compound; space group; case; method; remark; result
(010)-oriented Ba3Al4 surface; Immm, No. 71; 12.7 Å film; r2SCAN meta-GGA; doubtful: it includes the strain energy of another functional's geometry; γ_surf 0.8 J/m²
TaAu4; C2/m, No. 12; Cr_Ta center, 1 in 6; r2SCAN meta-GGA; -; "N(E) within ~0.4 eV of EF 0.523 states/eV per atom; spin polarization near the Fermi level 5.61 %; net magnetic moment of the simulation cell (spin only) 4.557 μB; maximum site-projected spin moment 3.957 μB"
Mg2RuFeO6; R3, No. 146; Ru_Fe[0] center, 40-atom cell; AM05+U; doubtful: the moment doesn't fit the electron count, so bands are partly filled on this k-mesh; "net magnetic moment of the simulation cell (spin only) 14.84 μB; maximum site-projected spin moment 4.113 μB"
(11-20)-oriented CsTlZn2Sb2 surface; P-3m1, No. 164; 4.5 Å film; HSE06 hybrid DFT; -; "mean NN distance 2.825 Å; film thickness measured between the outermost atomic centers 3.901 Å; minimum distance between any two atoms 2.512 Å"
ordered MoGe0.5Si1.5; P4mm, No. 99; -; rev-vdW-DF2; -; N(E) within ~0.2 eV of EF 0.098 states/eV per atom
CoPdP; P4/nmm; (100) surface, 3.6 Å film; HSE06 hybrid DFT; doubtful: it includes the strain energy of another functional's geometry; γ_surf 1.8 J/m²
Nb5Mo4Cu; P4/mmm; -; DFT (PBEsol); -; wavenumber of the lowest-lying optical phonon at the Brillouin zone centre (negative if imaginary) 52.41 1/cm
hexagonal-diamond germanium; P6_3/mmc, No. 194; Ni_Ge center, 1 in 48; DFT-LDA; doubtful; net magnetic moment of the simulation cell (spin only) 0.053 μB
Ba2AuS2Cl; C2/m, No. 12; -; GW (G0W0@PBE); doubtful: the cells may differ in a second way, such as a distortion that only some of them made, so their differences needn't come from the stated change; calculated band gap Eg 3.7 eV
(110)-oriented CuAu5Sn4 surface; I4, No. 79; 17.8 Å film; r2SCAN meta-GGA; -; "mean NN distance 2.713 Å; film thickness measured between the outermost atomic centers 16.42 Å; minimum distance between any two atoms 2.595 Å"
PdAuNiSn2; P3m1, No. 156; Bi_Sn center (next to 3 Ni and 3 Pd), 1 in 12; r2SCAN+SOC; -; N(E) within ~0.4 eV of EF 0.361 states/eV per atom
Cs2Pb2STe2; C2/m; (010) surface, 7.9 Å film; DFT (PBEsol); -; electron affinity χ 2.5 eV
CaSr3Pd; Fmm2; -; optB86b-vdW; -; N(E) within ~0.4 eV of EF 0.716 states/eV per atom
Co2NiCu3Al6; Cm, No. 8; Pd_Cu center (site 2 of 3), 1 in 9; BEEF-vdW; doubtful; "net magnetic moment of the simulation cell (spin only) 1.693 μB; maximum site-projected spin moment 0.360 μB"
(10-10)-oriented Mg3RhAg2 surface; P-3m1, No. 164; 11.8 Å film; r2SCAN+D3(BJ)-ATM; -; γ_surf 1.5 J/m²
CsMnBiCl6; P312, No. 149; Bi_i[0] center, 27-atom cell, from the pure elements; r2SCAN meta-GGA; doubtful: it includes the strain energy of another functional's geometry; formation energy 1.8 eV
(100)-oriented BaRhIrSn2 surface; I-4m2, No. 119; 8.9 Å film; r2SCAN+SOC; -; N(E) within ~0.2 eV of EF 0.480 states/eV per atom
UPb2TeO8; P2_1/c, No. 14; v_O[0] center (site 1 of 4), 24-atom cell, from the pure elements; r2SCAN meta-GGA; -; formation energy 3.2 eV
Sn2Ge2Si3; Cm, No. 8; v_Sn[0] center (next to 3 Si and 1 Sn), 42-atom cell, from the pure elements; PET-OMat-S (machine-learned potential); doubtful: a label or description may not fit the structure that was computed; formation energy 0.7 eV
Sc18Ni6PtAu11; P31m; -; r2SCAN meta-GGA; -; N(E) within ~0.4 eV of EF 0.675 states/eV per atom
La3FeAl3Si2; P31m, No. 157; -; r2SCAN meta-GGA; -; "unit-cell edge length a 7.146 Å; c 4.406 Å"
Mg3Nb6O11; P-3m1, No. 164; Pb_Nb center, 1 in 12; r2SCAN+rVV10; -; "net magnetic moment of the simulation cell (spin only) 1 μB; maximum site-projected spin moment 0.109 μB"
Ba2Zn2SiSn; P-6m2; -; r2SCAN meta-GGA; -; heat of formation -0.5 eV per atom
W3Ru3Pt2; Pmmm; neutral Pt-on-W antisite (next to 4 Pt, 4 Ru and 4 W), 32-atom cell; HSE12; -; N(E) within ~0.4 eV of EF 0.364 states/eV per atom